DFT results

crystal  functional  ΔE vs. initial structure [eV]
Si: silicon with 1 C, 1 O and 1 H added, in charge state −1, structure 1ad99f  Ours   (PBEsol)  0.23